Simulation summary

| compound | symmetry | case | theory | remark | result |
|---|---|---|---|---|---|
| CuAu-I ordered InGaAs2 | P-4m2 | Ir on Ga's site, net spin 0 μB at charge +2 and 1 μB at charge +1 | HSE06 + one-dimensional multiphonon theory | such values missed their lab check badly, and real capture can be far faster | σ_p (direct multiphonon, 300 K, q = +1) 1.7e-15 cm²; σ_p (direct multiphonon, 150 K, q = +1) 9e-16 cm²; σ_p (direct multiphonon, 450 K, q = +1) 2e-15 cm²; nonradiative hole capture coefficient at 300 K, direct multiphonon emission, for a centre initially in charge state +1 3e-08 cm³/s; apparent activation energy E_σ for hole capture at charge +1, from the cross-section near 300 K 0.01 eV |
| gaseous RuF3Cl | - | name: chlorotrifluororuthenium | ωB97M-V without VV10//ωB97X-D3(BJ) | a ground state's spin is unsure | μ_tot 0.97 D |
| substitutional Ta on the W site next to Se vacancy in freestanding 2H-WSe2 monolayer | - | - | dielectric-dependent range-separated hybrid r2SCAN | a charge is only barely stable | stable charge state at midgap Fermi level -1 e; stable charge state, max. 1 e; lowest accessible stable charge state q -1 e |
| dissociative electron ionisation of an isolated MoClBr4 molecule into MoClBr3⁺, atomic bromine and 2 outgoing electrons | - | - | PBE0-D3(BJ)//ωB97X-D3(BJ) | not checked against measurements | thermochemical onset at 0 K 9.75 eV |